DFT results

Crystal & Space group & Method & V/N [Å³ per atom] \\
\hline
Fe$_{11}$Ti(PO$_4$)$_8$ & P$\bar{1}$ & r2SCAN+U & 11.7 \\